## bare θ-TaN(0001), ending in Ta, ordered monolayer of the thiol C10H5F17S (R-SH → RS* + ½ H2, R = 1H,1H,2H,2H-perfluorodecyl), 2.69 molecules per nm², 1 per cell
rev-vdW-DF2 results
count of tail torsion angles in the gauche state: 0 per cell
mean number of adsorbate–substrate bonds: 3 per molecule
average distance from the adsorbate's S to the surface Ta atoms it is bonded to: 2.55 angstrom

## bare (110)-oriented RuAl surface, ordered monolayer of the alcohol C10H5F17O (R-OH → RO* + ½ H2, R = 1H,1H,2H,2H-perfluorodecyl), areal density 2.28 nm⁻², 2-molecule supercell
rev-vdW-DF2 results
remark: r2SCAN+rVV10's magnetism here may be an artefact
count of tail torsion angles in the gauche state: 0 per cell
mean number of adsorbate–substrate bonds: 3 per molecule
average distance from the adsorbate's O to the surface Al atoms it is bonded to: 1.99 angstrom
average distance from the adsorbate's O to the surface Ru atoms it is bonded to: 2.35 angstrom

## bare NiAl(110), ordered monolayer of the carboxylic acid C13H26O2 (R-COOH → RCOO* + ½ H2, R = dodecyl), 3.46 molecules per nm², 2 per cell
rev-vdW-DF2 results
count of tail torsion angles in the gauche state: 0 per cell
mean number of adsorbate–substrate bonds: 2 per molecule
average distance from the adsorbate's O to the surface Al atoms it is bonded to: 1.90 angstrom

## bare (100)-oriented TiN surface, ordered monolayer of the alcohol C4H10O (R-OH → RO* + ½ H2, R = butyl), areal density 4.48 nm⁻², 2-molecule supercell
rev-vdW-DF2 results
count of tail torsion angles in the gauche state: 0 per cell
mean number of adsorbate–substrate bonds: 1 per molecule
average distance from the adsorbate's O to the surface Ti atoms it is bonded to: 1.85 angstrom

## adsorbate-free rutile-type GeO2(110), ordered monolayer of the amine C12H27N (R-NH2 → RNH2*, R = dodecyl), areal density 4.2 nm⁻², 3-molecule supercell
rev-vdW-DF2 results
remark: sensitive to the slab's thickness; not every molecule is bonded to the surface
count of tail torsion angles in the gauche state: 0 per cell
mean number of adsorbate–substrate bonds: 0.67 per molecule
average distance from the adsorbate's N to the surface Ge atoms it is bonded to: 2.08 angstrom

## bare CoSi2(111), ending in a Si-Co-Si trilayer, ordered monolayer of the thiol C8H18S (R-SH → RS* + ½ H2, R = octyl), areal density 5.47 nm⁻², 2-molecule supercell
rev-vdW-DF2 results
count of tail torsion angles in the gauche state: 0 per cell
mean number of adsorbate–substrate bonds: 2 per molecule
average distance from the adsorbate's S to the surface Si atoms it is bonded to: 2.22 angstrom
average distance from the adsorbate's S to the surface Co atoms it is bonded to: 2.30 angstrom

## clean hexagonal La2O3(0001), ordered monolayer of the phosphonic acid C10H6F17O3P (R-PO(OH)2 → RPO3H* + H*, R = 1H,1H,2H,2H-perfluorodecyl, H* on a surface anion), areal density 3.74 nm⁻², 2-molecule supercell
rev-vdW-DF2 results
remark: protons moved, so the layer isn't quite the equation's product; includes a rearrangement of the surface
count of tail torsion angles in the gauche state: 0 per cell
mean number of adsorbate–substrate bonds: 6 per molecule
average distance from the adsorbate's O to the surface La atoms it is bonded to: 2.63 angstrom

## bare monoclinic ZrO2(001), ordered monolayer of the alcohol C12H26O (R-OH → RO* + H*, R = dodecyl, H* on a surface anion), 2.48 molecules per nm², 2 per cell
rev-vdW-DF2 results
remark: includes a rearrangement of the surface
count of tail torsion angles in the gauche state: 0 per cell
mean number of adsorbate–substrate bonds: 1.5 per molecule
average distance from the adsorbate's O to the surface Zr atoms it is bonded to: 2.10 angstrom

## clean Ni(111), ordered monolayer of the thiol C11H22S (R-SH → RS* + ½ H2, R = undec-10-enyl), areal density 4.81 nm⁻², 1-molecule supercell
rev-vdW-DF2 results
count of tail torsion angles in the gauche state: 0 per cell
mean number of adsorbate–substrate bonds: 3 per molecule
average distance from the adsorbate's S to the surface Ni atoms it is bonded to: 2.19 angstrom

## bare Rh(111), ordered monolayer of the phosphonic acid C11H23O3P (R-PO(OH)2 → RPO3H* + ½ H2, R = undec-10-enyl), 4.02 molecules per nm², 1 per cell
rev-vdW-DF2 results
count of tail torsion angles in the gauche state: 0 per cell
mean number of adsorbate–substrate bonds: 2 per molecule
average distance from the adsorbate's O to the surface Rh atoms it is bonded to: 2.13 angstrom

## clean Co(0001), ordered monolayer of the thiol C18H38S (R-SH → RS* + ½ H2, R = octadecyl), areal density 5.44 nm⁻², 2-molecule supercell
rev-vdW-DF2 results
count of tail torsion angles in the gauche state: 0 per cell
mean number of adsorbate–substrate bonds: 2.5 per molecule
average distance from the adsorbate's S to the surface Co atoms it is bonded to: 2.25 angstrom

## bare RuO2(110), ordered monolayer of the sulfonic acid C8H18O3S (R-SO3H → RSO3* + H*, R = octyl, H* on a surface anion), 2.55 molecules per nm², 1 per cell
rev-vdW-DF2 results
remark: r2SCAN+rVV10's magnetism here may be an artefact; without spin, though the layer may be magnetic
count of tail torsion angles in the gauche state: 0 per cell
mean number of adsorbate–substrate bonds: 2 per molecule
average distance from the adsorbate's O to the surface Ru atoms it is bonded to: 2.14 angstrom

## bare tetragonal W2N(001), of the β-Mo2N type, ordered monolayer of the thiol C10H5F17S (R-SH → RS* + ½ H2, R = 1H,1H,2H,2H-perfluorodecyl), areal density 2.73 nm⁻², 1-molecule supercell
rev-vdW-DF2 results
count of tail torsion angles in the gauche state: 0 per cell
mean number of adsorbate–substrate bonds: 2 per molecule
average distance from the adsorbate's S to the surface W atoms it is bonded to: 2.52 angstrom

## bare tetragonal SrTiO3(001), TiO2-ended, ordered monolayer of the thiol C4H10S (R-SH → RS* + H*, R = butyl, H* on a surface anion), areal density 3.3 nm⁻², 1-molecule supercell
rev-vdW-DF2 results
count of tail torsion angles in the gauche state: 0 per cell
mean number of adsorbate–substrate bonds: 1 per molecule
S(molecule)–Ti(surface) bond length: 2.34 angstrom

## bare Ag(111), ordered monolayer of the sulfonic acid C8H18O3S (R-SO3H → RSO3* + ½ H2, R = octyl), 3.97 molecules per nm², 2 per cell
rev-vdW-DF2 results
count of tail torsion angles in the gauche state: 0 per cell
mean number of adsorbate–substrate bonds: 3 per molecule
average distance from the adsorbate's O to the surface Ag atoms it is bonded to: 2.33 angstrom

## hydroxylated α-phase Al2O3 (1-102) bearing 4.1/nm² terminal OH and 4.1/nm² bridging OH, ordered monolayer of the aminosilane C12H29NSi (O-H* + R-SiMe2(NMe2) → O-SiMe2R* + HNMe2, R = octyl), areal density 2.05 nm⁻², 1-molecule supercell
rev-vdW-DF2 results
count of tail torsion angles in the gauche state: 0 per cell
mean number of adsorbate–substrate bonds: 1 per molecule
Si(molecule)–O(surface) bond length: 1.66 angstrom

## adsorbate-free rutile-type SnO2(110), ordered monolayer of the alcohol C12H26O (R-OH → RO* + H*, R = dodecyl, H* on a surface anion), areal density 4.66 nm⁻², 2-molecule supercell
rev-vdW-DF2 results
remark: sensitive to the slab's thickness; protons moved, so the layer isn't quite the equation's product
count of tail torsion angles in the gauche state: 0 per cell
mean number of adsorbate–substrate bonds: 1 per molecule
average distance from the adsorbate's O to the surface Sn atoms it is bonded to: 2.24 angstrom

## bare Cu(110), ordered monolayer of the phosphonic acid C8H19O3P (R-PO(OH)2 → RPO3H* + ½ H2, R = octyl), 4.46 molecules per nm², 2 per cell
rev-vdW-DF2 results
count of tail torsion angles in the gauche state: 0 per cell
mean number of adsorbate–substrate bonds: 2.5 per molecule
average distance from the adsorbate's O to the surface Cu atoms it is bonded to: 2.02 angstrom

## unpassivated (10-10) face of wurtzite ZnO, ordered monolayer of the alcohol C12H26O (R-OH → RO* + H*, R = dodecyl, H* on a surface anion), areal density 3.98 nm⁻², 2-molecule supercell
rev-vdW-DF2 results
remark: protons moved, so the layer isn't quite the equation's product
count of tail torsion angles in the gauche state: 0 per cell
mean number of adsorbate–substrate bonds: 1 per molecule
average distance from the adsorbate's O to the surface Zn atoms it is bonded to: 1.98 angstrom

## clean Ir(111), ordered monolayer of the carboxylic acid C7H5F9O2 (R-COOH → RCOO* + ½ H2, R = 1H,1H,2H,2H-perfluorohexyl), areal density 3.14 nm⁻², 2-molecule supercell
rev-vdW-DF2 results
count of tail torsion angles in the gauche state: 0 per cell
mean number of adsorbate–substrate bonds: 2 per molecule
average distance from the adsorbate's O to the surface Ir atoms it is bonded to: 2.10 angstrom

## clean Pt(111), ordered monolayer of the alcohol C4H10O (R-OH → RO* + ½ H2, R = butyl), areal density 5 nm⁻², 1-molecule supercell
rev-vdW-DF2 results
count of tail torsion angles in the gauche state: 0 per cell
mean number of adsorbate–substrate bonds: 1 per molecule
O(molecule)–Pt(surface) bond length: 2.03 angstrom

## clean Nb(110), ordered monolayer of the phosphonic acid C4H11O3P (R-PO(OH)2 → RPO3H* + ½ H2, R = butyl), areal density 3.72 nm⁻², 2-molecule supercell
rev-vdW-DF2 results
count of tail torsion angles in the gauche state: 0 per cell
mean number of adsorbate–substrate bonds: 3 per molecule
average distance from the adsorbate's O to the surface Nb atoms it is bonded to: 2.26 angstrom

## adsorbate-free rutile-type TiO2(110), ordered monolayer of the sulfonic acid C8H18O3S (R-SO3H → RSO3* + H*, R = octyl, H* on a surface anion), areal density 3.49 nm⁻², 2-molecule supercell
rev-vdW-DF2 results
remark: sensitive to the slab's thickness
count of tail torsion angles in the gauche state: 0 per cell
mean number of adsorbate–substrate bonds: 1.5 per molecule
average distance from the adsorbate's O to the surface Ti atoms it is bonded to: 2.05 angstrom

## clean Al(111), ordered monolayer of the amine C10H6F17N (R-NH2 → RNH2*, R = 1H,1H,2H,2H-perfluorodecyl), areal density 2.42 nm⁻², 1-molecule supercell
rev-vdW-DF2 results
count of tail torsion angles in the gauche state: 0 per cell
mean number of adsorbate–substrate bonds: 1 per molecule
N(molecule)–Al(surface) bond length: 2.15 angstrom

## bare (100)-oriented MgO surface, ordered monolayer of the carboxylic acid C5H10O2 (R-COOH → RCOO* + H*, R = butyl, H* on a surface anion), areal density 3.79 nm⁻², 1-molecule supercell
rev-vdW-DF2 results
count of tail torsion angles in the gauche state: 0 per cell
mean number of adsorbate–substrate bonds: 2 per molecule
average distance from the adsorbate's O to the surface Mg atoms it is bonded to: 2.07 angstrom